Calculated properties

C3LaMo2Y in Cm by r²SCAN → electronic DOS at the Fermi energy 0.49 per eV per atom
Hf3NiC in Cmcm by r²SCAN → volume 16.0 Å^3/atom